- V₂N (Pnnm, no. 58): r²SCAN density 6.22 g/cm³, energy above competing phases 12 meV/atom, cohesive energy 5.79 eV/atom, states at Fermi level 0.60 per eV per atom; vs experiment: V2N (P-31m): density 5.99 g/cm³
- LiZrS₂ (R-3m, no. 166): r2SCAN+rVV10 density 3.86 g/cm³, energy above competing phases 16 meV/atom, cohesive energy 5.21 eV/atom, states at Fermi level 0.34 per eV per atom
- MgZrRh₂ (Fm-3m, no. 225): r²SCAN phonon-limited resistivity at 300 K along the best direction in r2SCAN 10.25 μΩ cm, ratio of the highest to the lowest resistivity by direction in r2SCAN 1, phonon-limited resistivity at 77 K by Ziman's formula in r2SCAN 1.59 μΩ cm, rise of the phonon-limited resistivity with temperature at 300 K in r2SCAN 0.364 % per K, Drude lifetime of the electrons at 300 K in r2SCAN 38.8 fs, plasma energy in r2SCAN 3.51 eV
- Ca₂BCF₃ (Pcca, no. 54): r2SCAN+rVV10 energy of formation -2.91 eV/atom
- Sr₃Pd₃CdAs₄ (Pmmm, no. 47): r²SCAN energy of formation -0.92 eV/atom
- simmonsite Na₂LiAlF₆, temperature: 300: Boltzmann equation in r2SCAN mean lattice thermal conductivity in r2SCAN at 300 K 2.24 W/(m K), lattice thermal conductivity in its worst direction at 300 K by the Boltzmann equation in r2SCAN 2.11 W/(m K), ratio of the best direction's lattice thermal conductivity to the worst's at 300 K by the Boltzmann equation in r2SCAN 1.17, mean width of the phonons, as a share of their frequency, at 300 K by the Boltzmann equation in r2SCAN 5.3 %, share of the lattice thermal conductivity that is tunnelling between modes at 300 K by the Boltzmann equation in r2SCAN 26 %
- ScCd₇ (Cmcm, no. 63): r²SCAN energy of formation -0.13 eV/atom
- Na₂CuSb (Cmcm, no. 63): r2SCAN+rVV10 hole mass in the heaviest direction 1.13 mₑ, holes' distance to the next band at their edge 0.41 eV, electrons' least distance to the next band, among the states near their edge 0.03 eV, holes' least distance to the next band, among the states near their edge 0.17 eV, greatest mass of either carrier in any direction 1.13 mₑ
- MgTiO(PO4)F (P212121): PBEsol (remark: without LO-TO splitting) top optical phonon 1074 cm-1
- TaS₃ (P2₁/m, no. 11): vdW-DF3-opt2 density 6.42 g/cm³, energy above competing phases 33 meV/atom, states at Fermi level 0.23 per eV per atom; vs experiment: TaS3 (monoclinic, P21/m): density 6.2 g/cm³ (X-ray diffraction)
- CdNiO2 (Fd-3m): r2SCAN+U density-of-states mass of the electrons 0.22 mₑ, electrons' least distance to the next band, among the states near their edge 1.95 eV, electron mass in the lightest direction 0.23 mₑ, electron mass in the heaviest direction 0.23 mₑ, electrons' distance to the next band at their edge 2.11 eV, density-of-states mass of the holes 4.96 mₑ
- Sc₃Ru (I-42m, no. 121): PBEsol computed band gap 0.00 eV
- cubic SrCrO₃: r2SCAN+U density 5.60 g/cm³, states at Fermi level 0.57 per eV per atom
- GaTeI (P-3m1, no. 164): r2SCAN+D4 density 5.09 g/cm³, energy above competing phases 21 meV/atom; vs experiment: GaTeI (phase not stated): density 4.75 g/cm³
- Sr₄SnTe₅ (Imm2, no. 44): r²SCAN volume 37.0 Å³/atom
- Ta(TeO₃)₂Cl (P-1, no. 2): r2SCAN+rVV10 energy of formation -1.79 eV/atom
- La₂ScRu (Pnma, no. 62): PBEsol computed band gap 0.00 eV
- Mg₄As₂S (Fd-3m, no. 227): r2SCAN+rVV10 net moment 0.00 μB/atom
- Na3PO4 (Pmn21): r²SCAN highest vibration at Γ, without the longitudinal shift 1041 cm⁻¹, strongest Raman line between 700 and 1400 cm⁻¹ 924 cm⁻¹, scattering efficiency of the strongest Raman line between 700 and 1400 cm⁻¹ 32.0 10⁻⁹ per cm and steradian, scattering efficiency of all the Raman lines between 700 and 1400 cm⁻¹, longitudinal ones aside 40.9 10⁻⁹ per cm and steradian, share of the strongest Raman line between 700 and 1400 cm⁻¹ in the spectrum's area 61 %
- BaMg₂Al₂N₄ (C2/m, no. 12): r²SCAN highest vibration at Γ, without the longitudinal shift 779 cm⁻¹, frequency of the strongest infrared line 558 cm⁻¹, share of the strongest infrared line in the strength of all 29 %, strength of the strongest infrared line 2573 km/mol per formula unit, strength per volume of all the infrared lines 76.86 km/mol per Å³
- Sc2TiGeC2 (P63/mmc): r²SCAN volume 14.2 Å³/atom
- KNO₂ (Cm, no. 8): r²SCAN energy of formation -0.98 eV/atom; vs experiment: formation enthalpy -370.2 kJ/mol (monoclinic, 298 K)
- AgGaSiTe₄ (I-4, no. 82): r2SCAN+rVV10 density 5.61 g/cm³, cohesive energy 3.18 eV/atom
- LiCuP (P4/nmm, no. 129): PBEsol energy of formation -0.43 eV/atom
- Zr₂Si₂AsTe (P4/nmm, no. 129): r2SCAN+rVV10 energy of formation -0.89 eV/atom
- Th₂VN₃ (Immm, no. 71): r2SCAN+rVV10 net moment 0.00 μB/atom
- Na₅CN₂ (P-3m1, no. 164): r²SCAN net moment 0.00 μB/atom
- MgIrBi (F-43m): r²SCAN volume 21.8 Å³/atom
- clinopyroxene ZnSiO3 (C2/c): r2SCAN+rVV10 lowest optical vibration at Γ 105 cm⁻¹, highest vibration at Γ, with the longitudinal shift 1122 cm⁻¹
- Zr3As2 (Pnma): PBEsol, Reuss's bound at 300 K Reuss bulk modulus at 300 K by PBEsol 132.9 GPa
- ThBe₂B₆ (Immm, no. 71): r²SCAN net moment 0.00 μB/atom
- Pa4Ge3 (I-43d): r²SCAN volume 23.5 Å³/atom